Li4WO5 (space group P-1)
functional: r²SCAN
nearest neighbours (W–O): 1.83 Å
nearest neighbours (Li–O): 2.03 Å

Cu3RbS2 (space group C2/m)
functional: r²SCAN
mean on site force constant (Rb): 35 N/m
mean on site force constant (Cu): 61 N/m
mean on site force constant (S): 114 N/m

In2CaSr2As4 (space group C2/m), hole carriers
functional: HSE06 with spin–orbit coupling
Seebeck coefficient at 300 K (doping 1e+18 per cm³): 494 μV/K
Seebeck coefficient at 300 K (doping 1e+19 per cm³): 298 μV/K
Seebeck coefficient at 300 K (doping 1e+20 per cm³): 117 μV/K
Seebeck coefficient at 300 K (doping 1e+21 per cm³): 39 μV/K

Al3YO6 (space group C2/c), at 300 K
functional: r²SCAN
median free path (heat carriers): 37 nm
median speed (heat carriers): 4.3 km/s
median lifetime (heat carriers): 7.7 ps